Computed values

h-BN, O_N–O_N center, at the measured lattice, charge -1, spin 1/2, about C1 symmetry, nucleus: B with 1 O at 1.41 Å, 1 N at 1.58 Å and 1 B at 1.63 Å, with the most spin by HSE06 hybrid DFT (remark: in a test radical the isotropic part was over 25% off the all-electron value) -> isotropic ¹¹B hyperfine coupling a 18.7 MHz, axial ¹¹B hyperfine coupling b (A∥ = a + 2b) 21.1 MHz